DFT results

Sr$_3$Pt$_2$Ge$_4$ (space group C2/m) by r2SCAN meta-GGA => d$_{NN}$(Pt–Ge) 2.46 Å, d$_{NN}$(Sr–Ge) 3.22 Å
Rb$_3$NaU$_2$Te$_6$ (space group C2/m) by r2SCAN+rVV10 => d$_{NN}$(U–Te) 3.08 Å, d$_{NN}$(Na–Te) 3.25 Å, d$_{NN}$(Rb–Te) 3.54 Å
V$_2$H (space group I4$_1$/amd) by r2SCAN meta-GGA => d$_{NN}$(V–H) 1.78 Å
Sc$_3$Ru$_3$AsP$_2$ (space group P-62m) by r2SCAN meta-GGA => d$_{NN}$(Ru–As) 2.48 Å, d$_{NN}$(Ru–P) 2.50 Å, d$_{NN}$(Sc–P) 2.71 Å